DFT results

Q: What does BEEF-vdW on rev-vdW-DF2 geometries give for an ordered monolayer of the amine C4H11N (R-NH2 → RNH2*, R = butyl) on Ta-terminated (0001) face of θ-TaN (remark: this kind of calculation missed its lab check)?
A: The molecular areal density of lowest energy per molecule (candidates 3.84, 4.48 and 5.38) is 4.48 molecules/nm².

Task: estimate the optB88-vdW on rev-vdW-DF2 geometries result for an ordered monolayer of the amine C10H6F17N (R-NH2 → RNH2*, R = 1H,1H,2H,2H-perfluorodecyl) on bare rutile GeO2(110) (remark: this kind of calculation missed its lab check; sensitive to the slab's thickness).
Answer: molecular areal density of lowest energy per molecule (candidates 2.24, 2.8 and 3.74) 2.80 molecules/nm²

Q: What does r2SCAN+rVV10 on rev-vdW-DF2 geometries give for an ordered monolayer of C6H6O (R-OH → RO* + ½ H2, R = phenyl) on bare Ni(111) (remark: this kind of calculation missed its lab check; at one density or more, a ring has leant over, and binds through its carbons)?
A: The molecular areal density of lowest energy per molecule (candidates 3.21, 3.85 and 4.81) is 3.85 molecules/nm².

Task: estimate the rev-vdW-DF2 result for an ordered monolayer of the carboxylic acid C8H8O2 (R-COOH → RCOO* + ½ H2, R = benzyl) on clean Au(111) (remark: this kind of calculation missed its lab check; without the herringbone reconstruction).
Answer: molecular areal density of lowest energy per molecule (candidates 3.43, 3.92 and 4.58) 3.43 molecules/nm²

Task: estimate the r2SCAN+rVV10 on rev-vdW-DF2 geometries result for an ordered monolayer of the carboxylic acid C7H6O2 (R-COOH → RCOO* + H*, R = phenyl, H* on a surface anion) on uncoated rutile-phase TiO2(110) (remark: this kind of calculation missed its lab check; sensitive to the slab's thickness; at one density or more, not every molecule is bonded to the surface; at one density or more, protons moved, so the layer isn't quite the equation's product).
Answer: molecular areal density of lowest energy per molecule (candidates 2.61, 3.49 and 5.23) 2.61 molecules/nm²

Q: What does r2SCAN+rVV10 on rev-vdW-DF2 geometries give for an ordered monolayer of the carboxylic acid C8H8O2 (R-COOH → RCOO* + ½ H2, R = benzyl) on clean Cu(111) (remark: this kind of calculation missed its lab check)?
A: The molecular areal density of lowest energy per molecule (candidates 3.64, 4.55 and 5.21) is 4.55 molecules/nm².

Task: estimate the rev-vdW-DF2 result for an ordered monolayer of C6H6O (R-OH → RO* + H*, R = phenyl, H* on a surface anion) on bare tetragonal SrTiO3(001), SrO-ended (remark: this kind of calculation missed its lab check).
Answer: molecular areal density of lowest energy per molecule (candidates 2.2, 3.3 and 4.95) 2.20 molecules/nm²

Task: estimate the optB88-vdW on rev-vdW-DF2 geometries result for an ordered monolayer of the thiol C18H38S (R-SH → RS* + H*, R = octadecyl, H* on a surface anion) on clean MgO(100) (remark: this kind of calculation missed its lab check; at one density or more, protons moved, so the layer isn't quite the equation's product).
Answer: molecular areal density of lowest energy per molecule (candidates 3.25, 3.79 and 4.55) 4.55 molecules/nm²